At the HSE12 level, Y2Ga2Se (space group R-3m) shows an electronic DOS in a window of about ±0.2 eV centered on the Fermi energy of 0.162 states/eV per atom.
At the r²SCAN level, Cu3Au-type InPt3 (uniaxial strain ∥ [111]: +2.25%, transverse dimensions constant) shows an electronic DOS in a window of about ±0.2 eV centered on the Fermi energy of 0.750 states/eV per atom, an average vF of 4.053 10⁵ m/s, an E_strain of 7.996 meV per atom and a longitudinal stress in uniaxial tension (+) or compression (−) of 6.737 GPa.
At the r²SCAN level, Hf2N3Ru (space group No. 139) shows an electronic DOS in a window of about ±0.2 eV centered on the Fermi energy of 0.216 states/eV per atom, a direction-averaged ωp of 5.326 eV, an unscreened plasma energy in the basal plane of 6.362 eV, a c-axis Drude plasma frequency of 2.034 eV, an orientation-averaged ρλ product of 14.41 10⁻¹⁶ Ω m² and an ab-plane ρ × λ of 10.28 10⁻¹⁶ Ω m².
At the GGA-PBEsol level, Ru5Ni (space group P-6m2) (on the lattice of Ru5Pt) shows an electronic DOS in a window of about ±0.2 eV centered on the Fermi energy of 1.062 states/eV per atom, a direction-averaged ωp of 6.679 eV, an unscreened plasma energy in the basal plane of 7.194 eV, a c-axis Drude plasma frequency of 5.506 eV, an orientation-averaged ρλ product of 5.777 10⁻¹⁶ Ω m² and an ab-plane ρ × λ of 5.077 10⁻¹⁶ Ω m².
According to GGA-PBEsol, TiGeTe (space group P4/nmm) (on the lattice of HfGeTe) has an electronic DOS in a window of about ±0.2 eV centered on the Fermi energy of 0.429 states/eV per atom.
At the optB88-vdW level, CuAlSn2O6 (space group R3) (at 8 GPa) shows an electronic DOS in a window of about ±0.2 eV centered on the Fermi energy of 0.664 states/eV per atom.
At the rev-vdW-DF2 level, BaCdSn (space group Imm2) shows an electronic DOS in a window of about ±0.2 eV centered on the Fermi energy of 0.349 states/eV per atom.
At the MS2 level, GaY2Zn (space group No. 123) shows an electronic DOS in a window of about ±0.2 eV centered on the Fermi energy of 0.640 states/eV per atom and an average vF of 3.651 10⁵ m/s.